Computed values

According to HSE06, Au on Si's site next to N on Si's site in diamond cubic Si (space group Fd-3m) (charge -1, spin 1/2, about Cs symmetry, nucleus: Si with 4 Si at 2.31 to 2.36 Å, 3.83 Å from the atom with the most spin, mean of 2 alike) has a net spin on the atom (in its Voronoi cell) of 0.018 electrons, a net s spin on the atom (in its PAW sphere) of 0.002 electrons and a net p spin on the atom (in its PAW sphere) of 0.007 electrons.